DFT results

| Compound | System | Method | Remark | Result |
|---|---|---|---|---|
| interstitial-type H defect near the boundary of non-crystalline Al2O3 on non-crystalline Si3N4 | within amorphous Al2O3, 4.6 Å off interface 1, attached to 1 O in charge state q = +1, to 1 Al in charge state q = -1, electron chemical potential at the VBM of a-Si3N4, H2 molecules as reference | HSE06 | one site in one model; its depth differs with its charge; not checked against measurements | formation energy of the defect with charge q = +1 -0.98 eV |
| Al(N(CH3)2)3Cl adsorbed on Al/Cu-terminated η2-CuAl(001) (axes b < c < a) | - | optB88-vdW//rev-vdW-DF2 | the same calculation in rev-vdW-DF2 missed its lab check | formation energy referenced to solid Al and gas-phase CH4, NH3, HCl and H2 -0.66 eV |
| NiCl on Ni/Si-terminated NiSi(111) with 5.2 preadsorbed I atoms/nm² | periodic surface cell of 1.16 square nanometres | rev-vdW-DF2 | this method missed its lab check on clean surfaces; the layer rearranges into a higher form than its reference, and a lower one may exist | formation energy relative to Ni(s), HCl(g) and H2(g) -1.33 eV; adsorption energy relative to that on the clean surface (positive = destabilized) 0.57 eV |
| N substituting for O near the a-HfO2/a-InGaZn4O7 interface | 0.7 Å into the amorphous HfO2 from interface 2, at a site bonded to 3 Hf, Fermi level at the VBM of amorphous InGaZn4O7, against N2 molecules and O2 molecules | r2SCAN | one site in one model; not converged with the cell's size; not checked against measurements | formation energy of the defect with charge q = +1 3.79 eV |
| interstitial-type N defect near the boundary of non-crystalline Al2O3 on non-crystalline InGaZn4O7 | 1.7 Å into the amorphous InGaZn4O7 from interface 1, bonded to 1 Al + 2 O at charge +3, bonded to 1 O + 3 Zn at charge -1, Fermi level at the VBM of amorphous InGaZn4O7, against N2 molecules | HSE06 | one site in one model; its depth differs with its charge; not checked against measurements | formation energy of the defect with charge q = +1 1.73 eV |
| adsorbate cyclo[C(CH2CH3)CH2CH2CH2CH2] on a CoSi2(110) slab with Co and Si both in the terminating layer | - | optB88-vdW//rev-vdW-DF2 | the same calculation in rev-vdW-DF2 missed its lab check | formation energy ΔEf with respect to gaseous CH4 and H2 4.52 eV |
| cyclic adsorbate cyclo[C(CHC)CH(O)CHCHCH] on a Rh(100) slab | - | RPBE//rev-vdW-DF2 | the same calculation in rev-vdW-DF2 missed its lab check | formation energy referenced to gas-phase CH4, H2O and H2 9.80 eV |
| AlH(N(CH3)3) adsorbed on Al-terminated Ni2Al3(10-11) | - | r2SCAN+rVV10//rev-vdW-DF2 | the same calculation in rev-vdW-DF2 missed its lab check | formation energy referenced to solid Al and gas-phase CH4, NH3 and H2 1.60 eV |